compound  symmetry  system  functional  remark  result
reaction Mo((CH3)3CN)(N(CH3)2)* → Mo((CH3)3CN)* + N(CH3)2* on Mo(111)  -  -  harmonic transition-state theory on rev-vdW-DF2  this method missed its lab check on barriers  log10 of the forward rate constant in s⁻¹ (200 °C) 5.0; log10 of the forward rate constant in s⁻¹ (300 °C) 6.4; log10 of the forward rate constant in s⁻¹ (400 °C) 7.4; log10 of the backward rate constant in s⁻¹ (300 °C, per site at unit coverages) 9.5
amorphous HfO2 film surface with an areal OH density of 6.7/nm²  -  reaction O-H* + Hf(NMe2)4 → O-Hf(NMe2)3* + HNMe2 (Hf(NMe2)4 = tetrakis(dimethylamido)hafnium) at a full inhibitor layer of 1,3-dimethylimidazol-2-ylidene (bound by IMe + H* → C5H9N2*; 0.8 per nm²), 1.19 nm² periodic slab model  r2SCAN+rVV10  one patch of a glass that a learned potential made  reacting H-N distance at the transition state 1.39 Å; reacting Hf-O distance at the transition state 2.70 Å; reacting O-H distance at the transition state 1.16 Å; reacting Hf-N distance at the transition state 2.18 Å
reaction TaI5(g) + 13/4 SiH2Cl2(g) → TaSi2(s) + 5/4 SiI4(g) + 13/2 HCl(g)  -  -  optB88-vdW//rev-vdW-DF2  this method missed its lab check, putting depositions too far uphill  electronic reaction energy 4.25 eV; reaction free energy with each gas at 1 bar (200 °C) 2.20 eV; reaction free energy with each gas at 1 bar (300 °C) 1.80 eV; reaction free energy with each gas at 1 bar (400 °C) 1.40 eV
gas-phase dissociative ionization e⁻ + Al(vinyl)Cl2 → AlCl2 + C2H3⁺ + 2 e⁻  -  -  r2SCAN-D4//ωB97X-D3(BJ)  not checked against measurements  thermochemical threshold energy at 0 K 12.38 eV
(001)-(2×1) surface of Ge, clean away from the reaction site  -  reaction GeH2* → Ge* + H2(g) (elimination from an adsorbed fragment; the group's H leaves with one of its own H atoms) bridging neighbouring atoms of two dimers in one row (Ge and Ge), 2.56 nm² simulation cell  r2SCAN+rVV10  not checked against measurements; other bonds change too; the surface rearranged as it relaxed  reaction energy (to the separated products) 0.47 eV; reaction energy (to the adsorbed products, before desorption) 1.16 eV
amorphous In-Ga-Zn oxide (In:Ga:Zn = 2:1:2)  -  28 Zn atoms, defect-free, quenched sample 2  HSE06 on r2SCAN geometries  such values missed their lab check; a learned potential made the glass  mean size of the quadrupole coupling C_Q of ⁶⁷Zn (over all) 22.2 MHz; mean size of the quadrupole coupling C_Q of ⁶⁷Zn (over the 22 bonded to 4 O) 23.7 MHz; mean size of the quadrupole coupling C_Q of ⁶⁷Zn (over the 6 bonded to 5 O) 16.5 MHz
monoclinic ZrO2  -  Ta_Zr–V_Zr pair, at the global minimum of its migration energy profile  PBEsol  a rival form or path lies close; not checked against measurements  lowest principal value of the elastic dipole (positive if it expands the crystal) (charge -3, Fermi level at the valence band top) -1.1 eV; middle principal value of the elastic dipole (positive if it expands the crystal) (charge -3, Fermi level at the valence band top) 0.2 eV; highest principal value of the elastic dipole (positive if it expands the crystal) (charge -3, Fermi level at the valence band top) 13.4 eV
bare Cu(111)  -  C atom (bonded to 3 H and C) of intact adsorbed BuNH2, coverage 1.14 per nm²  RPBE ΔSCF on r2SCAN+rVV10 geometries  its lab check passed, but had no case like this; the hole is probably overscreened in this small cell  core-level C 1s binding energy (from the Fermi level, calibrated to one measured line) 285.00 eV
the transition state of the gas-phase ligand exchange Cu(acac)2 + Zn(C2H5)2 → Cu(C2H5)(acac) + Zn(C2H5)(acac)  -  doublet path; acac: acetylacetonate  ωB97X-D3(BJ)  -  Zn-O distance (forming bond) 2.25 Å; Zn-O Mayer bond order (forming bond) 0.12
insertion TiI4(g) + SiCl2(g) → Ti(SiCl2I)I3(g)  -  -  CCSD(T)//ωB97X-D3(BJ)  the same calculation in ωB97M-V missed its lab check on transition metals' reaction enthalpies; a species has a lower, rearranged form  reaction enthalpy at 298 K -69.6 kJ/mol
[RuF3(OH)2(H2O)]- in aqueous media  -  octahedral, S = 1  ωB97M-V/SMD//B3LYP-D4 with no outer waters  -  lowest Wiberg bond order from Ru to F 0.37; highest Wiberg bond order from Ru to F 0.52; lowest Wiberg bond order from Ru to hydroxide 0.67; highest Wiberg bond order from Ru to hydroxide 0.75; Wiberg bond order from Ru to water 0.25
gas-phase dissociative ionization e⁻ + AsCl2(NEtMe) → AsCl(NEtMe)⁺ + Cl + 2 e⁻  -  -  r2SCAN-D4//ωB97X-D3(BJ)  not checked against measurements  thermochemical threshold energy at 0 K 10.00 eV
orthorhombic NiSi  Pnma  Sn_Si  RPBE + defect scattering theory  not checked against measurements  residual resistivity in the dilute limit (averaged over directions) 1.72 μΩ cm per at.%
amorphous InGaZnO4  -  Ga atom (bonded to 5 O; 3.88 Å from the defect) at interstitial H (charge -1; as H on metal; nearest metals In at 2.1 Å, In at 2.1 Å, Zn at 2.7 Å, Ga at 2.7 Å and In at 2.7 Å)  HSE06 on r2SCAN geometries  such values missed their lab check; a learned potential made the glass; usually not the lowest form at this charge; the sign means little, as η is near 1  quadrupole coupling C_Q of ⁷¹Ga -20.6 MHz
a (111) superlattice of perovskite SrTiO3 and CaTiO3  -  2 and 2 cation planes in turn, stress-free, space group P1, pseudocubic axes a ≤ b ≤ c  PBEsol  the same calculation in PBEsol on the r2SCAN+rVV10 structure missed its lab check  optical permittivity along a 6.29; optical permittivity along b 6.24; optical permittivity along c 6.23
bare ruthenium(0001)  -  reaction [C3H8N]* + HfCp(NMe2)3 → NMe2* + [C3H8N]Hf(C5H5)(NMe2)2* (HfCp(NMe2)3 = (cyclopentadienyl)tris(dimethylamido)hafnium) at a full inhibitor layer of trimethylamine (bound by NMe3 → C3H8N* + ½ H2; 3.2 per nm²), 1.57 nm² periodic slab model  r2SCAN+rVV10  not checked against measurements  reaction energy (from the separated reactants to the adsorbed products) 0.61 eV